{"compound": "ordered MgTe0.8S0.2", "space_group": "I-4m2", "system": "gap: G0W0, wavelength: 589, thickness: 500", "method": "r²SCAN with independent particles and G0W0's gap, where absorption reaches 1 per μm", "photon energy at which the absorption coefficient reaches 1 μm⁻¹ [eV]": 4.01}
{"compound": "InGaO3 II", "method": "r²SCAN+rVV10 with independent particles and HSE06's gap, where absorption reaches 1 per μm", "remark": "by direct transitions alone, 0.26 eV above the indirect gap", "photon energy at which the absorption coefficient reaches 1 μm⁻¹ [eV]": 3.61}
{"compound": "Th2S3-type titanium(III) oxide", "method": "r²SCAN with independent particles and HSE06's gap, where absorption reaches 1 per μm", "remark": "by direct transitions alone, 0.17 eV above the indirect gap", "photon energy at which the absorption coefficient reaches 1 μm⁻¹ [eV]": 1.06}
{"compound": "CuNiMnO4", "space_group": "P4322", "method": "r²SCAN+U with independent particles and r²SCAN+U's gap, where absorption reaches 1 per μm", "remark": "by direct transitions alone, 0.15 eV above the indirect gap", "photon energy at which the absorption coefficient reaches 1 μm⁻¹ [eV]": 0.63}
{"compound": "ilmenite-type manganese metagermanate", "method": "r²SCAN with independent particles and HSE06's gap, where absorption reaches 1 per μm", "remark": "by direct transitions alone, 0.56 eV above the indirect gap", "photon energy at which the absorption coefficient reaches 1 μm⁻¹ [eV]": 4.06}
{"compound": "CuIn2PS2", "space_group": "I-4m2", "method": "r²SCAN with independent particles and HSE06's gap, where absorption reaches 1 per μm", "photon energy at which the absorption coefficient reaches 1 μm⁻¹ [eV]": 0.93}
{"compound": "GeVO4", "space_group": "I41md", "method": "r²SCAN+U with independent particles and r²SCAN+U's gap, where absorption reaches 1 per μm", "remark": "by direct transitions alone, 0.30 eV above the indirect gap", "photon energy at which the absorption coefficient reaches 1 μm⁻¹ [eV]": 1.79}
{"compound": "Pb2(BO3)Br", "space_group": "P321", "method": "r²SCAN with independent particles and HSE06's gap, where absorption reaches 1 per μm", "remark": "by direct transitions alone, 0.12 eV above the indirect gap", "photon energy at which the absorption coefficient reaches 1 μm⁻¹ [eV]": 4.41}
{"compound": "BiScSe3", "space_group": "Pnma", "system": "gap: HSE06, wavelength: 589, thickness: 500", "method": "r²SCAN+rVV10 with independent particles and HSE06's gap, where absorption reaches 1 per μm", "remark": "by direct transitions alone, 0.40 eV above the indirect gap", "photon energy at which the absorption coefficient reaches 1 μm⁻¹ [eV]": 2.08}
{"compound": "Tl2SeBr4", "space_group": "I4/mmm", "system": "gap: HSE06, wavelength: 589, thickness: 500", "method": "r²SCAN with independent particles and HSE06's gap, where absorption reaches 1 per μm", "remark": "by direct transitions alone, 0.99 eV above the indirect gap", "photon energy at which the absorption coefficient reaches 1 μm⁻¹ [eV]": 3.26}
{"compound": "Cu2MgSiTe3S", "space_group": "Cm", "method": "r²SCAN with independent particles and HSE06's gap, where absorption reaches 1 per μm", "remark": "by direct transitions alone, 0.17 eV above the indirect gap", "photon energy at which the absorption coefficient reaches 1 μm⁻¹ [eV]": 1.89}
{"compound": "chalcopyrite CuBSe2", "method": "r²SCAN with independent particles and HSE06's gap, where absorption reaches 1 per μm", "remark": "0.66 eV above the gap", "photon energy at which the absorption coefficient reaches 1 μm⁻¹ [eV]": 3.04}
{"compound": "tin telluride", "space_group": "Pnma", "system": "gap: HSE06, wavelength: 589, thickness: 500", "method": "r²SCAN+rVV10 with independent particles and HSE06's gap, where absorption reaches 1 per μm", "remark": "by direct transitions alone, 0.69 eV above the indirect gap", "photon energy at which the absorption coefficient reaches 1 μm⁻¹ [eV]": 1.15}
{"compound": "Sr2TmNbO6", "space_group": "Imm2", "system": "gap: G0W0, wavelength: 193, thickness: 500", "method": "r²SCAN with independent particles and G0W0's gap, where absorption reaches 1 per μm", "remark": "0.34 eV above the gap", "photon energy at which the absorption coefficient reaches 1 μm⁻¹ [eV]": 5.48}
{"compound": "ordered Sb2Te1.5Se1.5", "space_group": "Pmc21", "method": "r²SCAN with independent particles and HSE06's gap, where absorption reaches 1 per μm", "remark": "by direct transitions alone, 0.32 eV above the indirect gap", "photon energy at which the absorption coefficient reaches 1 μm⁻¹ [eV]": 1.25}
{"compound": "Li2Ta4O11", "space_group": "R-3c", "system": "gap: own, wavelength: 589, thickness: 500", "method": "r²SCAN with independent particles and r²SCANh's gap, where absorption reaches 1 per μm", "remark": "by direct transitions alone, 0.22 eV above the indirect gap", "photon energy at which the absorption coefficient reaches 1 μm⁻¹ [eV]": 5.04}